Computed values

With rev-vdW-DF2, we obtain for the band of the Si-H stretch of SiH bonded to three C (12 modes per cell) on 4H-SiC(0001):H (1 H per top Si) (1.0 nm² surface cell) a harmonic vibrational frequency (intensity-weighted average) of 2133 cm-1.
Calculations on the aqueous reaction SiF3(GeH3) + H2O2 → SiF3(OGeH3) + H2O (undissociated molecules at 1 mol/L in pure water, no explicit solvent) with LC-ωPBE-D3(BJ)/SMD//B3LYP-D4 (remark: checked against only a few measurements) yield a reaction Gibbs energy Δ_rG at 25 °C of -461.7 kJ mol⁻¹.
With harmonic transition-state theory on r²SCAN+rVV10//rev-vdW-DF2, we obtain for Ru(c-CCHCHCHCH)(C₂H₅)(CO)₂* → Ru(C₂H₅)(CO)₂* + c-CCHCHCHCH* on Ru(101̄5) (remark: the same calculation in rev-vdW-DF2 missed its lab check on barriers) a log10 k_fwd (s⁻¹) at 200 °C of 3.8, a log10 k_fwd (s⁻¹) at 300 °C of 5.6, a log10 k_fwd (s⁻¹) at 400 °C of 6.8 and a log10 of the reverse rate constant in s⁻¹ at 300 °C, per site at unit coverages of -2.4.
Calculations on a surface Co atom (bonded to 9 Co, and to S of the adsorbate; 0.1 Å above the adsorbate-free surface's top heavy atom; one of 2 alike) beside the adsorbed product of the step EtSH → SEt* + H* (EtSH dissociates at a bond to H) on pristine cobalt (0001) substrate (θ = 1.19 nm⁻²) with r²SCAN on r²SCAN+rVV10 geometries (remark: the product may have lower forms) yield an initial-state Bader charge of Co (no core hole) of 0.08 e, a net Bader charge of the core-ionized cobalt atom, core-hole charge included of -0.03 e, a local spin moment m_s(Co) in the ground state of 1.77 μB and a spin magnetic moment localised on the cobalt site with the core-level vacancy present of 0.49 μB.
With RPBE//r²SCAN+rVV10, we obtain for the etch step (*O)3SiF + HF(g) → (*O)2SiF2 + *OH (HF breaking the Si-O back bond) on amorphous SiO₂ terminated with free OH groups at 1.4 per nm² (Si center, neighbors before reaction F (1.58 Å), O (1.62 Å), O (1.64 Å) and O (1.66 Å), scission of the 1.66 Å bond, 1.45 nm² cell) (remark: r2SCAN+rVV10 missed its lab check on barriers; one patch of a glass that a learned potential made; one site of one small amorphous model; the surface is metastable, as it has a lower form) a ΔE‡ relative to the adsorbed reactants of 1.03 eV, a saddle-point energy relative to the separated-reactant asymptote of 0.88 eV and an activation energy of the reverse reaction of 2.21 eV.
Calculations on O-site S in rutile TiO₂ with DD-RSH-CAM (remark: this charge state isn't settled) yield a shortest S–O bond length, q = +6 of 1.50 Å, a magnitude of the S displacement from its lattice site for defect charge +6 of 1.66 Å, a shortest S–Ti bond length, q = 0 of 2.27 Å and a magnitude of the S displacement from its lattice site for defect charge 0 of 0.27 Å.
Calculations on the gas-phase dissociative electron attachment e⁻ + Ni(CO)3(PMe3) → Ni(CO)2(PMe3)⁻ + CO with r²SCAN-D4//ωB97X-D3(BJ) (remark: not checked against measurements; the double hybrid and the other functionals disagree) yield a thermochemical reaction threshold ΔE(0 K) of 0.90 eV.
Calculations on an O atom (neighbours Ga at 1.84 Å (which has 4 O), Ga at 1.85 Å (4 O), Zn at 2.05 Å (5 O); 3.44 Å from the defect) at an O vacancy (charge 0; the missing O was bonded to 2 In and 1 Ga; nearest metals In at 1.5 Å, In at 2.0 Å, Ga at 2.9 Å, Ga at 3.2 Å and In at 3.2 Å) in low-density a-InGaZnO₄ model with ρ = 5.53 g·cm⁻³ (broadened by 1 eV, energy scale aligned to the experimental peak of ZnO) with LAK with a full core hole on r²SCAN geometries (remark: not checked against measurements; a learned potential made the glass) yield an O K-edge XANES peak height (absolute cross section, peak 1 of 4) of 1.12 Mb, a maximum cross-section σ_max of O K-edge absorption peak 2 of 4 of 0.82 Mb, a σ_abs at the 3rd of 4 O K-edge peaks of 0.56 Mb and a photoabsorption cross-section σ at O K-edge peak 4 of 4 of 0.41 Mb.
With r²SCAN, we obtain for an O atom (bonded to 2 In and 1 Ga; 3.74 Å from the defect) at an O vacancy holding one H (charge -1; as H on metal; the missing O was bonded to 2 In and 1 Ga; nearest metals Ga at 1.5 Å, In at 2.0 Å, In at 2.4 Å, Ga at 3.0 Å and Ga at 3.4 Å) in amorphous In-Ga oxide (In:Ga = 1:2) (remark: such values missed their lab check; a learned potential made the glass; metals trap two of the electrons, and in HSE06 such forms are almost never as stable as charge +1) a nuclear quadrupole coupling constant C_Q of ¹⁷O of 3.84 MHz and an electric field gradient asymmetry parameter of 0.86.
Calculations on the Al(GeH₃)Cl⁻ + Cl dissociation channel of electron attachment to an isolated Al(GeH₃)Cl₂ molecule with r²SCAN-D4//ωB97X-D3(BJ) (remark: not checked against measurements) yield a thermochemical reaction threshold ΔE(0 K) of 3.07 eV.
Calculations on Cr at a substitutional site in hcp Ti with RPBE yield a local magnetic moment on the solute atom of 2.8 μB and a change in total magnetic moment due to the defect of 3.0 μB.
Calculations on splitting of chemisorbed SiF₃ into adsorbed SiF₂ and a fluorine adatom on Si-terminated MoSi₂(112) with the tetragonal structure with r²SCAN+rVV10//rev-vdW-DF2 (remark: the same calculation in rev-vdW-DF2 missed its lab check) yield an activation energy from the adsorbed reactant of 0.42 eV.
Calculations on Se on N's site in β-Si3N4 (P63/m) (on the N site with 3 Si neighbours at a mean 1.73 Å, net spin 1 μB at charge 0 and 0 μB at charge -1) with DD-r²SCAN (remark: one charge is never the lowest (negative U); such values missed their lab check) yield a luminescence band width at 0 K for capture of an electron by the defect with charge 0 of 0.66 eV and a free-to-bound emission linewidth at 0 K (hole capture in charge state -1) of 0.63 eV.
Calculations on CNH₂* → NH₂* + C* on Si-terminated TiSi₂(111) in the C54 structure with RPBE//rev-vdW-DF2 (remark: not checked against measurements; the surface itself rearranges) yield a ΔE_r (each adsorbed species calculated separately) of -0.97 eV.
With a collision-limit estimate on r²SCAN-D4//PBE0-D3(BJ), we obtain for the gas-phase reaction MoCpMe(CO)3 → MoCp(CO)3 + Me (remark: not checked against measurements) an upper limit of log10 k∞ (k∞ in s⁻¹) at 200 °C of -0.3, an upper limit of log10 k∞ (k∞ in s⁻¹) at 300 °C of 3.0 and an upper limit of log10 k∞ (k∞ in s⁻¹) at 400 °C of 5.3.
With r²SCAN, we obtain for an O atom (bonded to 3 Ga; 3.18 Å from the defect) at an O vacancy (charge 0; the missing O was bonded to 3 Ga; nearest metals Ga at 1.4 Å, Ga at 1.6 Å, Ga at 2.1 Å, Ga at 2.8 Å and Ga at 3.4 Å) in a-InGaZnO (In:Ga:Zn = 1:4:1) (remark: not checked against measurements; a learned potential made the glass; with the core hole its sign may differ) an O 1s binding energy shift in the initial-state approximation, relative to the O mean in the pristine film of 0.20 eV and a change in the atom's initial-state O 1s binding energy on introducing the defect of 0.15 eV.
With B3LYP-D4/C-PCM, we obtain for the third intermediate in the aqueous cleavage of the Si-Si bond of SiH2-SiH2 in the ring SiH2(SiH2)4 (a cluster model of amorphous silicon) by F⁻ (3 further explicit waters, etchant at 1 mol/L, associative path; at this point: with the bond broken and a new group on the center) a Si–Si distance to the leaving group of 4.783 Å.
With ωB97M-V//ωB97X-D3(BJ), we obtain for gaseous OsMe2 (name: dimethylosmium) an Os(5d) character of the attached electron's orbital at the anion's equilibrium geometry of 99 % and an RMS radius of the excess-electron orbital in the relaxed anion of 1.2 Å.
With r²SCAN-D4//ωB97X-D3(BJ), we obtain for the reaction GeCl₂(PH₃)(g) + e⁻ → GeCl(PH₃)⁻(g, weakly bound fragment complex) + Cl(g) (remark: not checked against measurements; a ground state's spin is unsure) a thermochemical reaction threshold ΔE(0 K) of 2.97 eV.
Calculations on the reaction MoF6 → MoF6* (between the inhibitors) at a full inhibitor layer of ethanol (bound by EtOH → C2H5O* + ½ H2; 6.7 per nm²) on bare TiN(100) (1.78 nm² cell, gas at 10 Pa) with transition-state theory on optB88-vdW//r²SCAN+rVV10 (remark: not checked against measurements; each molecule is taken to wait as the bound ion; from a constrained structure, not a true saddle; its electronic state is in doubt; the adsorbed precursor is ionized, so this holds only at about one per cell; the top may be a constrained point on the way into the layer; with estimated vibrations) yield an Arrhenius activation energy of the surface reaction starting from the adsorbed state at 400 °C of 1.21 eV, a log10(k/s⁻¹) from the adsorbed state at 400 °C of 3.1 and a log10(forward TOF / s⁻¹) at 400 °C, without the back reaction of 2.1.
With HSE06, we obtain for neodymium-doped wurtzite AlN (33.3% of cation sites) (0 GPa, Al₃₂Nd₁₆N₄₈ quasirandom supercell, single configuration) (remark: the same calculation in r2SCAN+rVV10 missed its lab check) a kt² of 6.6 %.
With PBEsol ΔSCF on r²SCAN+rVV10 geometries, we obtain for a surface Ir atom (bonded to 9 Ir, and to C of the adsorbate; 1.1 Å below the adsorbate-free surface's top heavy atom) beside intact adsorbed CO on Ir(111) with a quarter monolayer of O adsorbed at fcc hollows in a (2×2) pattern (θ = 0.98 nm⁻²) an E_B(Ir 4f7/2) (E_F = 0, calibrated to one experimental line) of 60.91 eV and an Ir 4f7/2 relative binding energy (substrate line set to zero) of 0.11 eV.
With PBE0-D3(BJ)//ωB97X-D3(BJ), we obtain for the gas-phase dissociation Si(O)H(OH) → SiO(OH) + H (remark: not checked against measurements) a dissociation energy at 0 K of 3.57 eV.
With ωB97M-V//ωB97X-D3(BJ), we obtain for the gas-phase abstraction Rh(Me-amd)(CO)2 + H → Rh(CH3NC(CH2)NCH3)(CO)2 + H2 (Me-amd: N,N'-dimethylacetamidinate) (remark: this method missed its lab check on transition metals' reaction enthalpies) a 298 K reaction enthalpy of -26.7 kJ mol⁻¹, a reaction Gibbs energy Δ_rG at 100 °C and 1 bar of -30.2 kJ mol⁻¹, a reaction Gibbs energy Δ_rG at 200 °C and 1 bar of -31.8 kJ mol⁻¹, a reaction Gibbs energy Δ_rG at 300 °C and 1 bar of -33.6 kJ mol⁻¹ and a reaction Gibbs energy Δ_rG at 400 °C and 1 bar of -35.5 kJ mol⁻¹.